First-principles data

Formula & Symmetry & Case & Functional & Remark & Change in the rigid work of separation per Mo atom (from the pure crystal's) [eV] & Peak traction (in rigid separation, estimated at r2SCAN's peak opening) [GPa] & Relative change in the peak traction (from the pure crystal's, estimated at r2SCAN's peak opening) [%] \\
\hline
cubic iridium & Fm-3m & (111) cleavage with Mo replacing Ir atoms at the fracture plane, 1 Mo per 4 primitive in-plane unit cells (planar density 3.91 × 10¹⁴ cm⁻²), electrically neutral cell, fracture plane between layers initially 2.22 Å apart & r²SCAN+rVV10 on r²SCAN geometries & not checked against measurements & 0.46 & 46.3 & 2.8 \\